According to DD-PBE0 on HSE06 geometries, the point defect Ir_Zr in monoclinic ZrO2 (space group P2_1/c) (charge +3, spin 2, about C1 symmetry, nucleus: O with 3 Zr at 2.17 to 2.24 Å, 2.92 Å from the atom with the most spin) has a Fermi contact hyperfine coupling a_iso of ¹⁷O of -10.6 MHz, a ¹⁷O anisotropic HFCC A_aniso (A∥ = A_iso + 2A_aniso) of -29.9 MHz, a ¹⁷O quadrupolar coupling constant C_Q of -12.8 MHz and a site spin magnetisation (Voronoi-cell integration) of 0.780 electrons.
According to DFT-PBEsol, an adsorbed Ru monomer at a type-B step (triangular microfacet) on Re(0001) (remark: the same calculation in r2SCAN+rVV10 missed its lab check on metal adatoms) has a ΔE_ads at the bottom of the step, from the free atom (negative for exothermic adsorption) of -7.439 eV.